- Ga2C (P-3m1): PET-MAD-S 1.6 (machine-learned potential) energy of formation 0.57 eV/atom